compound, space group, case, functional, surface V_O formation energy [eV]
WTeO6, Imma, "element: O, face: (1 0 1)", r2SCAN+U, 0.17
V₄TiO₁₂, #198, element: O, r2SCAN+U, 1.95
K8Sr8BiV7O32, P1, -, DFT (r2SCAN), -0.02
V₆Fe₅MgO₂₄, #2, "element: O, face: (2 1 2)", r2SCAN+U, -0.20
MnPb₂O₆, #136, element: O, r2SCAN+U, -0.16
Cs₂FeO₄ (cesium ferrate), #62, element: O, r2SCAN+U, 1.08
lepidocrocite (iron oxyhydroxide), #36, element: O, r2SCAN+U, 3.80
MoMg₃O₆, #146, -, DFT (r2SCAN), 2.88
Mo₅VBa₆O₂₄, #2, element: O, r2SCAN+U, 0.01
BiNb5O15, P-1, element: O, DFT (r2SCAN), -0.58
CoVO4, Cmcm, element: O, r2SCAN+U, 0.34
Mo₇CoK₁₆O₃₂, #6, element: O, r2SCAN+U, -0.05
HfV₂O₇ (hafnium pyrovanadate), #59, element: O, r2SCAN+U, 4.70
perovskite VCdO₃, #62, "element: O, face: (0 1 0)", r2SCAN+U, 2.83
Nd₂Te₃O₁₂, #15, -, DFT (r2SCAN), -0.33
Mo₂CuSbO₈, #15, -, DFT (r2SCAN), 3.44